Computed values

HSE06 ΔSCF on r2SCAN+rVV10 geometries gives a C atom (in C6H15O3Ti; bonded to 3 H and C; one of 4 alike) of the adsorbed product of the step O-Ti(OiPr)3* + H2O → O-Ti(OH)(OiPr)2* + iPrOH (earlier: Ti(OiPr)4 binds at O-H and loses OiPr as iPrOH) on hydroxylated (001) face of anatase-phase TiO2 bearing 4.7 terminal OH groups per square nanometer (adsorbed at a surface density of 0.78 × 10¹⁴ per cm²) (remark: not checked against measurements; the real surface's full reconstruction is left out; the product may have lower forms) a core-level C 1s binding-energy shift (relative to C bonded to 3 H and C in gaseous Ti(OiPr)4) of -0.18 eV.
PBEsol ΔSCF on r2SCAN+rVV10 geometries gives a C atom (in C7H6O; bonded to H and 2 C; one of 5 alike) of reacted benzaldehyde (turned into C8H9O (with CH3 from the slab, on Si)) on amorphous SiO2 with 4.1 Si-CH3 per nm² (coverage 0.69 per nm²) (remark: not checked against measurements; one small patch, and a learned potential made the glass; other products may be lower) a core-level C 1s binding-energy shift (relative to C bonded to H and 2 C in gaseous benzaldehyde, a mean over 5 such atoms) of -1.64 eV.